Computed values

With PBEsol+D3(BJ), we obtain for KNaSb2O4 (C2, no. 5) (remark: doubtful: it includes the strain energy of another functional's geometry) an energy of mixing from KSbO2 and NaSbO2 in the C2/c structure of 28.05 meV/atom.